Computed values

barium strontium indium oxide (BaSr2InO) (P4/mmm, No. 123), neutral O vacancy, 30-atom cell, chemical potentials of the pure elements by BLYP (remark: doubtful: it includes the strain energy of another functional's geometry) => formation energy 6.73 eV